Within MS1, the (100) surface of RuSnSe (P21/c) (11.8 Å film) (remark: doubtful: the gap is so narrow that the bands may be crossed or inverted) is found to have a calculated lowest direct bandgap of 0.158 eV. Mn2Fe10Pt2CoNi (Imm2) was studied in PET-OMat-S (machine-learned potential), where its polycrystalline shear wave velocity equals 2.630 km s⁻¹ and its Debye temperature derived from elastic moduli equals 377.1 K.